HfO2 (space group #29), O_i-Zr_Hf pair, charge -1, spin 1/2, about C1 symmetry, nucleus: O with 1 O at 2.00 Å and 4 Hf at 2.07 to 2.88 Å, part of the defect and with the most spin; PBEsol on HSE06 geometries (remark: this charge is never the stable one; the electron may be partly the host's own); ¹⁷O isotropic hyperfine coupling constant -41.6 MHz; ¹⁷O dipolar hyperfine coupling T (A∥ = a_iso + 2T) -76.3 MHz; ¹⁷O quadrupole coupling constant -6.75 MHz; Voronoi atomic spin population ρ 0.475 electrons
HfZrO4 (space group #7), point defect W_Hf, polar orthorhombic phase, Hf and Zr in alternate (001) planes, charge -2, spin 1, about C1 symmetry, nucleus: O with 2 Zr at 1.99 to 2.10 Å and 1 W at 2.07 Å, 2.07 Å from the atom with the most spin; r²SCAN on HSE06 geometries (remark: this charge is never the stable one; in a test radical the isotropic part was over 25% off the all-electron value); ¹⁷O isotropic hyperfine coupling constant -5.73 MHz; ¹⁷O dipolar hyperfine coupling T (A∥ = a_iso + 2T) 2.64 MHz
monoclinic ZrO2 (space group #14), La_Zr-C_O pair, charge 0, spin 1/2, on the O site with 4 Zr at a mean 2.21 Å, about C1 symmetry, nucleus: O with 1 C at 1.39 Å and 3 Zr at 2.23 to 2.45 Å, 1.39 Å from the atom with the most spin; PBEsol on HSE06 geometries; ¹⁷O isotropic hyperfine coupling constant -9.66 MHz; ¹⁷O dipolar hyperfine coupling T (A∥ = a_iso + 2T) -32.5 MHz; ¹⁷O quadrupole coupling constant -6.17 MHz; Voronoi atomic spin population ρ 0.194 electrons
alpha-Al2O3, Si_Al-Ca_Al pair, charge +1, spin 1/2, about C1 symmetry, nucleus: O with 4 Al at 1.87 to 2.18 Å and 1 O at 2.12 Å, with the most spin; r²SCAN on HSE06 geometries (remark: in a test radical the isotropic part was over 25% off the all-electron value); ¹⁷O isotropic hyperfine coupling constant -79.6 MHz; ¹⁷O dipolar hyperfine coupling T (A∥ = a_iso + 2T) -74.8 MHz
monoclinic Ga2O3, Li_Ga-F_O pair, charge +2, spin 3/2, on the Ga site with 4 O at a mean 1.84 Å and the O site with 4 Ga at a mean 2.01 Å, about Cs symmetry, nucleus: O with 1 Li at 1.89 Å and 2 Ga at 1.89 to 2.02 Å, 2.99 Å from the atom with the most spin, mean of 2 alike; DD-PBE0 on HSE06 geometries (remark: the ground state is unsure); ¹⁷O isotropic hyperfine coupling constant -20.6 MHz; ¹⁷O dipolar hyperfine coupling T (A∥ = a_iso + 2T) -42.3 MHz; ¹⁷O quadrupole coupling constant -12.6 MHz; Voronoi atomic spin population ρ 0.831 electrons